Simulation summary

| Formula | Symmetry | Case | Theory | Result |
|---|---|---|---|---|
| Gd0.875Bi0.125VO4 | I4_1/amd | random-alloy phase | DFT-r2SCAN | average magnitude of the local Gd spin moment (atomic spheres) 6.88 Bohr magnetons |
| Ru0.25Co0.75 | P6_3/mmc | random-alloy phase | DFT-r2SCAN | average magnitude of the local Co spin moment (atomic spheres) 1.90 Bohr magnetons; average magnitude of the local Ru spin moment (atomic spheres) 0.40 Bohr magnetons |
| Sr0.75Ca0.25V3O7 | Pnma | random-alloy phase | r2SCAN+U | average magnitude of the local V spin moment (atomic spheres) 0.70 Bohr magnetons |
| Gd0.375Y0.625AlO3 | Pnma | random alloy | DFT-r2SCAN | average magnitude of the local Gd spin moment (atomic spheres) 6.86 Bohr magnetons |
| Fe0.25Mo0.75 | Im-3m | random alloy | DFT-r2SCAN | average magnitude of the local Fe spin moment (atomic spheres) 2.82 Bohr magnetons |
| Ni0.125Zn0.875WO4 | P2/c | random alloy | r2SCAN+U | average magnitude of the local Ni spin moment (atomic spheres) 1.71 Bohr magnetons |
| Ni0.75Cu0.25Nb2O6 | Pbcn | random-alloy phase | r2SCAN+U | average magnitude of the local Cu spin moment (atomic spheres) 0.71 Bohr magnetons; average magnitude of the local Ni spin moment (atomic spheres) 1.70 Bohr magnetons |
| V0.625Ge0.375O2 | P4_2/mnm | random-alloy phase | r2SCAN+U | average magnitude of the local V spin moment (atomic spheres) 0.83 Bohr magnetons |
| Ni2.25Ag0.75Pt | Pm-3m | random-alloy phase | DFT-r2SCAN | average magnitude of the local Ni spin moment (atomic spheres) 0.92 Bohr magnetons; average magnitude of the local Pt spin moment (atomic spheres) 0.27 Bohr magnetons |
| V1.5Ti1.5O5 | C2/c | random-alloy phase | r2SCAN+U | average magnitude of the local V spin moment (atomic spheres) 1.64 Bohr magnetons; average magnitude of the local Ti spin moment (atomic spheres) 0.15 Bohr magnetons |
| Sr1.5Ba0.5Ti6O13 | C2/m | random-alloy phase | r2SCAN+U | average magnitude of the local Ti spin moment (atomic spheres) 0.16 Bohr magnetons |
| Zr1.875Rh1.125N4 | Pnma | random-alloy phase | DFT-r2SCAN | average magnitude of the local Rh spin moment (atomic spheres) 0.17 Bohr magnetons |
| Mo0.25Sn0.75O2 | P42/mnm | random alloy | r2SCAN+U | average magnitude of the local Mo spin moment (atomic spheres) 1.15 Bohr magnetons |
| Sr2V0.875Sn0.125O4 | I4/mmm | random-alloy phase | r2SCAN+U | average magnitude of the local V spin moment (atomic spheres) 0.77 Bohr magnetons |
| (Fe0.75Rh0.25)2O3 | R-3c | random-alloy phase | r2SCAN+U | average magnitude of the local Fe spin moment (atomic spheres) 3.88 Bohr magnetons; average magnitude of the local Rh spin moment (atomic spheres) 0.07 Bohr magnetons; average magnitude of the local O spin moment (atomic spheres) 0.06 Bohr magnetons |
| NiMn0.5Rh0.5F6 | R-3 | random-alloy phase | r2SCAN+U | average magnitude of the local Ni spin moment (atomic spheres) 1.75 Bohr magnetons; average magnitude of the local Mn spin moment (atomic spheres) 2.57 Bohr magnetons; average magnitude of the local Rh spin moment (atomic spheres) 0.59 Bohr magnetons; average magnitude of the local F spin moment (atomic spheres) 0.05 Bohr magnetons |
| GdAl0.75Sc0.25O3 | Pnma | random alloy | DFT-r2SCAN | average magnitude of the local Gd spin moment (atomic spheres) 6.86 Bohr magnetons |
| Ga0.625V0.375N | P6_3mc | random-alloy phase | DFT-r2SCAN | average magnitude of the local V spin moment (atomic spheres) 1.39 Bohr magnetons |
| Gd0.625Y0.375VO4 | I4_1/amd | random-alloy phase | DFT-r2SCAN | average magnitude of the local Gd spin moment (atomic spheres) 6.87 Bohr magnetons |
| Lu2Ru0.25Sn1.75O7 | Fd-3m | random alloy | DFT-r2SCAN | average magnitude of the local Ru spin moment (atomic spheres) 1.24 Bohr magnetons |
| V3Si0.25Ga0.75 | Pm-3n | random alloy | DFT-r2SCAN | average magnitude of the local V spin moment (atomic spheres) 0.72 Bohr magnetons |
| Y0.933Ni0.067N | Fm-3m | random alloy | DFT-r2SCAN | average magnitude of the local Ni spin moment (atomic spheres) 1.38 Bohr magnetons |
| Au0.25Fe0.75 | Im-3m | random alloy | DFT-r2SCAN | average magnitude of the local Au spin moment (atomic spheres) 0.12 Bohr magnetons; average magnitude of the local Fe spin moment (atomic spheres) 2.95 Bohr magnetons |
| La2NiPt0.25Ti0.75O6 | P2_1/c | random-alloy phase | r2SCAN+U | average magnitude of the local Ni spin moment (atomic spheres) 1.68 Bohr magnetons |